Simulation summary

When CuCo4W (F-43m) is calculated with r2SCAN meta-GGA (remark: doubtful: two programs disagree under PBEsol), the extinction coefficient κ (λ = 589 nm) is 4.419 and the extinction coefficient κ (λ = 193 nm) is 2.143.